DFT results

Crystal & Space group & Case & Functional & Remark & Result \\
\hline
the reaction SiH2Cl2* → SiH2Cl* + Cl* on Ni/Si-terminated NiSi(111) precovered with 8.6 CO per nm² & - & 1.16 nm² cell & harmonic transition-state theory on optB88-vdW//rev-vdW-DF2 & the same calculation in rev-vdW-DF2 missed its lab check on clean surfaces' barriers; the surface itself rearranges; the barrier may be too high, as the path starts above the reactants' lowest state; the layer rearranges into a higher form than its reference, and a lower one may exist & log10 of the forward rate constant in s⁻¹ (200 °C) -22.8; log10 of the forward rate constant in s⁻¹ (300 °C) -16.8; log10 of the forward rate constant in s⁻¹ (400 °C) -12.6 \\
O interstitial near the Al$_{2}$O$_{3}$/Al$_{0.25}$Ga$_{0.75}$N(0001) interface & - & 5.4 Å into the Al0.25Ga0.75N from interface 2, the N face, (000-1), of Al0.25Ga0.75N against Al2O3, bonded to 2 Al + 2 Ga at charge +2, bonded to 2 Al + 1 N at charge 0 & DFT-HSE06 & one site in one model; the defect moves or rebonds away from this site; this method missed its lab check & isotropic N-14 hyperfine coupling of the atom with the most spin (charge state +2) 14.2 MHz \\
WC & P$\bar{6}$m2 & free-standing (0001) slab, 0.71 nm thick,, 5 atomic layers, W-terminated on both sides, ordered H adlayer of 6.8 atoms/nm² on the top surface & DFT-r2SCAN & - & height of H above the film's highest atom 0.98 Å; shortest distance from adsorbed H to W 1.96 Å \\
amorphous InGaZnO$_{4}$ (a-InGaZnO$_{4}$) & - & O atom (neighbours Ga at 1.85 Å (which has 4 O), In at 2.12 Å (5 O), In at 2.14 Å (5 O); 3.62 Å from the defect) at an O vacancy with one H 2.4 Å away (charge -1; as H on metal; the missing O was bonded to 3 In and 1 Ga; the metals nearest to the vacant site are Ga at 1.4 Å, In at 1.9 Å, In at 2.1 Å, In at 2.5 Å and Ga at 3.4 Å) & r2SCAN ΔSCF & not checked against measurements; a learned potential made the glass; it may ionize in a larger cell; metals trap two of the electrons, and in HSE06 such forms are almost never as stable as charge +1; without the cell's charged background, about 0.2 eV higher per unit of positive charge & core-level O 1s binding-energy shift (relative to its element's mean in the defect-free film) -0.19 eV \\